Calculated properties

We ran DFT (PBEsol) on gadolinium at the aluminum position in alpha-Al2O3 in R-3c (charge state q = 0) and found that its on-site force constant of Gd along the softest direction is 15.1 eV/Å², its intermediate principal on-site spring constant k_mid of gadolinium is 33.4 eV/Å² and its on-site force constant of Gd along the stiffest direction is 33.4 eV/Å².

We ran HSE06 hybrid DFT on a copper–fluorine defect pair (Cu_Zn–F_O) in B4 ZnO (charge +1, spin 1/2, about Cs symmetry, nucleus: F with 3 Zn at 2.10 to 2.12 Å, part of the defect, 2.48 Å from the atom with the most spin) (remark: in a test radical the isotropic part was over 25% off the all-electron value) and found that its smallest-magnitude principal value of the ¹⁹F hyperfine tensor is -8.21 MHz, its principal value of A(¹⁹F) with the second-largest magnitude is -16.5 MHz, its ¹⁹F principal hyperfine coupling constant (largest in magnitude) is -17.8 MHz and its core-polarisation correction to a_iso(¹⁹F) is 0.30 MHz.

We ran r²SCAN + a Boltzmann size-effect model on hcp Ru in P63/mmc ((10-10) single crystal, transport along [-12-10], fully diffuse surface scattering (p = 0)) (remark: not checked against measurements) and found that its resistivity of a 5 nm wide square wire at 295 K is 14.7 μΩ-cm, its resistivity of a 10 nm wide square wire at 295 K is 11.1 μΩ-cm and its resistivity of a 20 nm wide square wire at 295 K is 9.09 μΩ-cm.

We ran r2SCAN meta-GGA on an O atom (bonded to 2 In and 1 Zn; 3.08 Å from the defect) at interstitial H (charge -1; as H on metal; nearest metals In at 1.7 Å, Ga at 1.9 Å, Zn at 2.9 Å, Ga at 3.0 Å and Ga at 3.2 Å) in amorphous mixed oxide of indium, gallium and zinc in the atomic proportions 3:1:2 (remark: not checked against measurements; a learned potential made the glass; usually not the lowest form at this charge; without the cell's charged background, about 0.2 eV higher per unit of positive charge; with the core hole its sign may differ) and found that its initial-state O 1s binding energy relative to the average for oxygen in the defect-free film is -0.74 eV and its defect-induced initial-state shift in the O 1s binding energy of the same atom is -0.19 eV.

We ran ωB97M-V/C-PCM//B3LYP-D4 on the Si-O hydrolysis step in acidic wet etching of SiO2 (modeled by the Si(OH)F2-OSiH3 cluster) with aqueous H3O⁺ (associative pathway, 3 additional explicit waters, etchant concentration 1 mol/L) (remark: this method missed its lab check; probably too high, as the hydronium must stay beside the bond) and found that its TS4 free energy referenced to the infinitely separated reactants (Si–O bond rupture and H transfer, 25 °C) is 80.0 kJ/mol and its ΔG(separated reactants → product complex) at 25 °C is 60.4 kJ/mol.

When arsenic at the nitrogen position in wurtzite AlN (net charge +1, 1 unpaired e⁻, 1E20 defects/cc, free-carrier scattering omitted) is calculated with r²SCAN + T-matrix and Boltzmann transport (remark: this method missed its lab check on dopants that give free carriers; the defect's scattering is probably a little low; leaves out scattering by the defect's spin or reorientation), the lattice thermal conductivity perpendicular to the c axis at 300 K is 99.0 W/m-K and the c-axis lattice thermal conductivity κ_L at 300 K is 103 W/m-K.

We ran DFT (PBEsol) on HfO2, tetragonal, S.G. P42/nmc, 6.25% of cation sites occupied by Si (in-plane lattice fixed to the polar phase's (111) plane at -3% biaxial strain, most stable orientation of this phase, one Hf30Si2O64 special quasirandom structure) (remark: the same calculation in r2SCAN+rVV10 missed its lab check; the tetragonal cell is distorted, and is tetragonal only on average) and found that its mean strain-clamped static permittivity, electronic plus ionic is 22.0, its static relative permittivity perpendicular to the film plane, strain held fixed, 4-fold axis inclined about 55° to the normal is 19.9, its smallest principal value of ε_r^S (static) is 18.2, its middle principal static relative permittivity at fixed strain is 20.2 and its largest principal static dielectric constant at fixed strain is 27.8.

When the aqueous-phase reaction of H2O with GeH(GeH3)2-GeH3 (Ge cluster model) that breaks the Ge-Ge bond (direct mechanism in pure water, no adduct, 3 extra explicit H2O) is calculated with ωB97M-V/C-PCM//B3LYP-D4 (remark: this method missed its lab check; no saddle was found, so a constrained structure stands in for it), the free energy of the first transition state (Ge–O bond formation, Ge–Ge bond breaking and hydrogen transfer) with respect to the isolated reactants at 25 °C is 208.5 kJ/mol.

When a Zn atom (bonded to 4 O; 3.60 Å from the defect) at an O vacancy (charge 0; the missing O was bonded to 1 Ga and 2 Zn; nearest metals Zn at 1.8 Å, Zn at 2.4 Å, Ga at 3.5 Å, Zn at 3.6 Å and Zn at 3.6 Å) in a-InGaZnO4 is calculated with r2SCAN meta-GGA (remark: such values missed their lab check; a learned potential made the glass; it may ionize in a larger cell; includes a lasting rearrangement of the glass; the sign means little, as η is near 1), the ⁶⁷Zn NMR quadrupolar coupling parameter C_Q is 42.5 MHz and the asymmetry η_Q of the quadrupole coupling tensor is 0.98.

When the etch step (*Si)2(*SiH)SiF + HF(g) → (*Si)2SiF2 + *SiH2 (HF breaking the Si-Si dimer bond; biaxially strained by -2%) on Si(100)-(2×1) surface with every surface dimer terminated by one H per atom (cell area 1.14 nm²) is calculated with r²SCAN+rVV10 (remark: not checked against measurements), the adsorption energy E_ads prior to reaction, with negative values for exothermic adsorption is -0.38 eV and the reaction energy with the separated reactants as the zero of energy is -1.51 eV.

When gaseous BH2(NiPr2) is calculated with PBE0-D3(BJ), the r(B-H) between the central atom and the ligand is 1.197 Å, the r(B-N) between the central atom and the ligand is 1.384 Å, the q_IAO of the central B is -0.06 e and the QTAIM charge on the central B is 1.97 e.

When hexagonal SiC (4H, P6₃mc) with 1.3×10²¹ Sb atoms/cm³ occupying 2.78% of the Si positions (neutral dopant in a periodic supercell, quasi-cubic site with 4 C neighbors, undoped r2SCAN lattice parameters, 3m site symmetry, without SOC) is calculated with HSE06 on r²SCAN geometries (remark: not checked against measurements; another form is close in energy, and other methods may prefer it), the ratio of doped to pristine band group velocity at the Fermi level, with supercell folding corrected for is 1, the spectral weight of the band crossing E_F after unfolding is 98 %, the relative Sb weight in the band's Fermi-surface states is 7.4 % and the band weight on replaced host atom (undoped, at FS) is 1.9 %.